Calculated properties

We ran RPBE on r2SCAN+rVV10 geometries on Mo adatom on free-standing O-doped 1H-MoTe$_2$ monolayer (one upper-face Te replaced by O) (remark: not checked against measurements; a trap on the path costs more to leave; from below, a trap on the path costs more to leave) and found that its through-layer migration barrier for an atom landing on the upper face, relative to its landing site is 1.21 eV and its through-sheet diffusion barrier from below, starting at the landing site is 0.77 eV.
When one V atom on free-standing pristine graphene is calculated with RPBE on r2SCAN+rVV10 geometries (remark: not checked against measurements; assumes that the spin changes freely), the through-plane migration barrier across the sheet from the landing site is 6.07 eV.
When one Pt atom on free-standing pristine monolayer 1T-HfSe2 is calculated with r2SCAN+rVV10 (remark: not checked against measurements), the through-plane migration barrier across the sheet from the landing site is 1.37 eV.
When an isolated Au adatom on free-standing 1H-phase monolayer MoS$_2$ with one S vacancy in the top surface, strained biaxially by +6% (tensile) is calculated with r2SCAN+rVV10 (remark: not checked against measurements; from below, a trap on the path costs more to leave; the highest hop lies on one face, not in the crossing; assumes that the spin changes freely; leaving the opening costs more), the through-layer migration barrier for an atom landing on the upper face, relative to its landing site is 2.58 eV and the through-sheet diffusion barrier from below, starting at the landing site is 0.47 eV.
When a single Pb adatom on freestanding graphene with a trivacancy (V3) is calculated with rev-vdW-DF2 on r2SCAN+rVV10 geometries (remark: not checked against measurements; leaving the opening costs more), the through-plane migration barrier across the sheet from the landing site is 2.02 eV.
We ran RPBE on r2SCAN+rVV10 geometries on an isolated Ru adatom on free-standing 1H-phase monolayer MoS$_2$ with one S vacancy in the top surface, strained biaxially by +6% (tensile) (remark: not checked against measurements; assumes that the spin changes freely; leaving the opening costs more) and found that its through-layer migration barrier for an atom landing on the upper face, relative to its landing site is 1.50 eV and its through-sheet diffusion barrier from below, starting at the landing site is 1.50 eV.
When one V atom on a free-standing trigonal-prismatic (1H) WS$_2$ monolayer lacking one S atom in the upper face and the S atom directly beneath it is calculated with rev-vdW-DF2 on r2SCAN+rVV10 geometries (remark: not checked against measurements), the through-plane migration barrier across the sheet from the landing site is 2.96 eV.
When one Sn atom on free-standing monolayer 1H-NbS2 with one S vacancy in the upper face is calculated with r2SCAN+rVV10 on rev-vdW-DF2 geometries (remark: not checked against measurements; noisy, as this method makes the sheet falsely magnetic), the through-layer migration barrier for an atom landing on the upper face, relative to its landing site is 4.27 eV and the through-sheet diffusion barrier from below, starting at the landing site is 4.21 eV.
When K adatom on free-standing DV-graphene with 4 rim C atoms exchanged for O is calculated with RPBE on r2SCAN+rVV10 geometries (remark: not checked against measurements), the through-plane migration barrier across the sheet from the landing site is 3.43 eV.
When Hf adatom on freestanding h-BN (monolayer) with a four-atom pore, made by removing one N and its three neighbours, with each of the 6 rim atoms capped by a single H is calculated with HSE06+rVV10 on r2SCAN+rVV10 geometries (remark: not checked against measurements; a trap on the path costs more to leave), the through-plane migration barrier across the sheet from the landing site is 1.33 eV.
We ran rev-vdW-DF2 on r2SCAN+rVV10 geometries on free-standing monolayer 1H-MoS$_2$ with three empty S columns encircling one ring and one adsorbed Pd atom (remark: not checked against measurements; assumes that the spin changes freely; leaving the opening costs more) and found that its through-plane migration barrier across the sheet from the landing site is 1.65 eV.
When Na adatom on free-standing DV-graphene with 4 rim C atoms exchanged for O is calculated with RPBE on r2SCAN+rVV10 geometries (remark: not checked against measurements), the through-plane migration barrier across the sheet from the landing site is 1.10 eV.